DFT results

formula & space group & case & method & remark & result & experiment \\
\hline
monoclinic Bi2Sb2S3Te3 & Cm, #8 & - & PBE+D3(BJ) & - & lattice parameter a 19.39 Å; cell parameter along the b axis 4.131 Å; cell length c 7.165 Å; density 6.645 g/cm3; mean distance to the closest neighbouring atom 2.802 Å; conventional-cell β 96.77 degrees & - \\
hexagonal Li-Ag compound LiAg3 & P6_3/mmc, #194 & neutral interstitial silver (Ag_i), under +3% of biaxial strain in the (0001) plane, 24-atom cell & r2SCAN & doubtful & electronic DOS in a window of about ±0.4 eV centered on the Fermi energy 0.231 states/eV per atom & - \\
(100) tetragonal strontium titanium tin oxide Sr2TiSnO6 surface & I4/m, #87 & 5.6 Å film & r2SCAN & - & EA 2.0 eV & - \\
cubic Sm-Sc-Ir compound SmScIr4 & F-43m, #216 & - & PBEsol & - & atomic volume 17 Å3/atom & - \\
Sn4GeSi3 & R3m & under +1% of biaxial strain in the (0001) plane & PBEsol & - & lattice parameter a 4.266 Å; cell length c 42.05 Å & - \\
FeCoP & Pnma & - & PBEsol & - & heat of formation -0.7 eV/atom & - \\
theta-Al2O3 & C2/m & (110) surface, 5.7 Å film & r2SCAN & doubtful: it includes the strain energy of another functional's geometry & surface energy per unit area 1.7 J m⁻² & Al2O3 (phase not stated): mean surface energy = 0.905 J/m² (face) \\
cubic Gd-Pd compound GdPd3 & Pm-3m, #221 & - & PBE & doubtful & electronic DOS in a window of about ±0.2 eV centered on the Fermi energy 0.412 states/eV per atom; spin polarisation in the vicinity of the Fermi level 0.00 % & - \\